crystal; symmetry; method; shear modulus [GPa]; modulus of elasticity in tension [GPa]
Cs2SnS3; C2/m; r²SCAN+rVV10; 6; 15